First-principles data

r2SCAN on HSE06 geometries gives the (Be_Al–Zn_Al) defect complex in 2H-aluminum nitride (charge -1, spin 1/2, about Cs symmetry, nucleus: N with 1 Be at 1.81 Å, 2 Al at 1.90 Å and 1 Zn at 2.24 Å, with the most spin) an e²Qq/h (¹⁴N) of 5.34 MHz and a local spin population from Voronoi analysis of 0.596 electrons. optB88-vdW//rev-vdW-DF2 gives the reaction WBr5(g) + 5/3 Al(CH3)3(g) → W(s) + 5/3 AlBr3(g) + 5/2 C2H6(g) (remark: this method missed its lab check, putting depositions too far uphill) a ΔE_elec of reaction of -5.39 eV, a ΔrG at 200 °C, pi = 1 bar for every gas of -5.63 eV, a ΔrG at 300 °C, pi = 1 bar for every gas of -5.71 eV and a ΔrG at 400 °C, pi = 1 bar for every gas of -5.78 eV.